Computed values

r2SCAN gives an O atom (bonded to 4 In; to 3 In without the defect; 2.77 Å from the defect) at interstitial H (charge -1; as a hydroxyl; nearest metals In at 2.4 Å, In at 2.5 Å, In at 2.5 Å, In at 2.6 Å and In at 3.1 Å) in a-InGaZnO (In:Ga:Zn = 10:1:1) (remark: such values missed their lab check; a learned potential made the glass; it may ionize in a larger cell; metals trap two of the electrons, and in HSE06 such forms are almost never as stable as charge +1; includes a lasting rearrangement of the glass) a ¹⁷O NMR quadrupolar coupling parameter C_Q of 2.30 MHz and an asymmetry ηQ of the quadrupole coupling tensor of 0.76. rev-vdW-DF2 predicts that an antiparallel bilayer of WSi2N4 in AbBcBbA CbBaBbC stacking (site letters run upward through the stack, cations lowercase and anions uppercase) (remark: not checked against measurements) has an ω_shear (rigid layers) of 7.7 1/cm and an interlayer breathing frequency ωLB in the rigid-layer model of 25.4 1/cm. r2SCAN gives Al substituting for Si at the coincidence interface of B20 CoSi(001) with Ti-terminated TiN(111) (lowest-energy site, one solute atom per 1.15 nm², 6:15 surface unit cell match, twist angle 0°, TiN strain 1.5% and -2.4%) (remark: an idealized interface, with no sites tried inside the TiN; the host has moments that may be an artifact; the interface was relaxed in a higher electronic state) a distance between the aluminum solute and its closest cobalt neighbor of 2.36 angstrom, a distance between the aluminum solute and its closest silicon neighbor of 2.73 angstrom, a distance between the aluminum solute and its closest titanium neighbor of 2.84 angstrom, an Al solute charge from Bader analysis of 1.85 e, a Hirshfeld magnetic moment of the Al solute of 0.01 μB and a Voronoi volume of the Al solute of 12.9 Å³. PBEsol predicts that orthorhombic antipolar HfO2 (space group No. 61, Pbca) containing cobalt on 3.12% of its cation sites and charge-balancing oxygen vacancies on 1.56% of its O sites (stress-free, Hf31CoO63 SQS supercell, one configuration) (remark: not checked against measurements) has a calculated bandgap energy (counting any defect levels) of 0.9 eV. r2SCAN predicts that an O atom (bonded to 1 In, 1 Ga and 2 Zn; 3.23 Å from the defect) at an O vacancy (charge +2; the missing O was bonded to 2 In and 2 Zn; nearest metals Zn at 2.0 Å, In at 2.2 Å, In at 2.5 Å, Zn at 2.6 Å and Ga at 3.1 Å) in non-crystalline InGaZnO4 (remark: not checked against measurements; a learned potential made the glass; includes a lasting rearrangement of the glass; without the cell's charged background, about 0.2 eV higher per unit of positive charge; with the core hole its sign may differ) has an initial-state O 1s core-level shift (CLS) from the mean O binding energy in the defect-free film of 0.14 eV and an initial-state ΔBE(O 1s) vs. the same atom without the defect of 0.13 eV. B2GP-PLYP-D3(BJ)//ωB97X-D3(BJ) predicts that the gas-phase dissociative electron attachment e⁻ + AsH2(OMe) → AsH(OMe)⁻ + H (remark: not checked against measurements) has a thermochemical threshold Eth(0 K) of 1.93 eV. RPBE//r2SCAN+rVV10 gives a full inhibitor layer of benzenethiol (bound by PhSH → C6H5* + S* + ½ H2) on clean (0001) facet of Ru (1.57 nm² supercell, coverage of 1.9 molecules/nm²) (remark: r2SCAN+rVV10 missed its lab check on layers' densities and losses; the first product reacted further; this form may be reached only by further steps) a layer-averaged reaction energy per molecule of -2.13 eV and a reaction energy for returning the most weakly bound molecule to the layer of -1.61 eV. r2SCAN+rVV10 predicts that GaMe3 adsorbed on chlorinated rutile TiO2(110), with 2.6 terminal Cl and 2.6 bridging Cl per nm² (coverage 0.87 per nm², intact) (remark: at best metastable, as a reacted form is lower in r2SCAN+rVV10) has a minimum C-Ti distance between adsorbate C and surface Ti of 2.53 angstrom and a largest change in Ga-C bond length on adsorption of 0.076 angstrom. rev-vdW-DF2 predicts that the decomposition step of surface-bound cyclic CH2CH2CH2CH2CH2CH2CHCH to cyclic CH2CH2CH2CHCH2CH2CHCH plus adsorbed H on Cu(111) (remark: not checked against measurements) has a reaction energy for separately adsorbed reactants and products of 1.14 eV. r2SCAN ΔSCF on r2SCAN+rVV10 geometries gives a surface Mo atom (bonded to H, O and 10 Mo; 1.2 Å below the adsorbate-free surface's top heavy atom) beside reacted EtSH (split into C2H5S (on Mo) and H (on Mo)) on Mo(110) slab with a p(2×1) array of O adatoms in threefold-coordinated hollows (½ monolayer) (adsorbed at a surface density of 0.89 × 10¹⁴ per cm²) (remark: its lab check passed, but had no case like this; other products may be lower) a Mo 3d5/2 core-level binding energy relative to EF (calibrated against one experimental peak) of 228.08 eV, a Mo 3d5/2 chemical shift referenced to the substrate's own Mo 3d5/2 line of 0.19 eV, a ΔBE_initial(Mo 3d5/2) vs. substrate peak of 0.28 eV and a screening component of the substrate-referenced molybdenum 3d5/2 binding-energy shift of -0.09 eV. RPBE//r2SCAN+rVV10 predicts that the etch step (*Si)2SiCl2 + HCl(g) → (*Si)SiCl3 + *SiH (HCl breaking the Si-Si back bond; once the site has reacted with 1 HCl) on Si(111) terminated with one H per outermost Si atom (lateral cell area of 1.15 nm²) (remark: r2SCAN+rVV10 missed its lab check on barriers) has an Ea from the adsorbed state of 2.00 eV, a saddle-point energy relative to the separated reactants of 2.02 eV and a transition-state energy relative to the final state, ETS − EFS of 2.05 eV. HSE06 gives Al on Si's site next to a vacancy of N in Si2N2O (space group Cmc21) (charge +1, spin 1/2, about C1 symmetry, nucleus: Al with 1 O at 1.67 Å and 2 N at 1.78 Å, part of the defect, 3.67 Å from the atom with the most spin) (remark: this charge is never the stable one; not fully relaxed; the isotropic part lacks core polarization) a smallest-magnitude principal component of A(²⁷Al) of -1.17 MHz, an aluminum-27 A-tensor principal value ranked second by magnitude of -2.37 MHz and a principal ²⁷Al hyperfine coupling of largest magnitude of -2.65 MHz. r2SCAN predicts that vacancy-mediated Al diffusion on the Ga sublattice in wurtzite GaN (path: the lowest for long-range travel within one plane, charge -3) (remark: a rival form or path lies close; not checked against measurements) has a minimum eigenvalue of ΔPij = Pij(saddle) − ⟨Pij(ground state)⟩, averaged over orientations, P being the elastic dipole tensor (positive for expansion) of -12.3 eV, a ΔP2 (ΔP1 ≤ ΔP2 ≤ ΔP3), principal values of the saddle-point elastic dipole minus the orientation-averaged ground-state dipole, positive = expansive of -4.5 eV and a largest eigenvalue of ΔPij = Pij(saddle) − ⟨Pij(ground state)⟩ averaged over orientations (positive for lattice expansion) of 4.6 eV. ωB97M-V//ωB97X-D3(BJ) predicts that the gas-phase ion-pair formation e⁻ + InH2(NMe3) → InH2⁻ + NMe3⁺ + e⁻ (remark: not checked against measurements) has a thermochemical threshold Eth(0 K) of 7.13 eV. transition-state theory on rev-vdW-DF2//r2SCAN+rVV10 predicts that the reaction O-H* + Ru(acac)2(CO)2 → O-Ru(acac)(CO)2* + Hacac (Ru(acac)2(CO)2 = bis(acetylacetonato)dicarbonylruthenium) at a full inhibitor layer of bis(dimethylamino)dimethylsilane (bound by SiMe2(NMe2)2 + H* → SiC4H12N* + C2H7N; 2.1 per nm²) on a-SiO2 with a surface OH coverage of 4.1 per nm² (1.45 nm² supercell, gas pressure 10 Pa) (remark: not checked against measurements; a structure isn't fully relaxed; from a constrained structure, not a true saddle; one patch of a glass that a learned potential made; the slab has a lower form; the top may be a constrained point on the way into the layer; with estimated vibrations) has a log10 of the net turnover frequency in s⁻¹ at 150 °C, neglecting competing reactions of -26.8, a log10 of the net turnover frequency in s⁻¹ at 250 °C, neglecting competing reactions of -22.4 and a log10 of the net turnover frequency in s⁻¹ at 350 °C, neglecting competing reactions of -19.4. PBEsol predicts that Mn_3 cluster on monolayer MoS2 (most stable structure located, not reacted with the substrate) (remark: the same calculation in r2SCAN+rVV10 missed its lab check; rests on an intact structure that is metastable against reacting with the surface; its magnetic state differs between methods) has an energy released per atom when isolated adatoms aggregate into the cluster (positive if exothermic) of 1.05 eV, an energy to remove one atom from the cluster as an isolated adatom of 1.80 eV and a per-atom atomization energy of the supported cluster, to free atoms and the bare surface of 2.42 eV.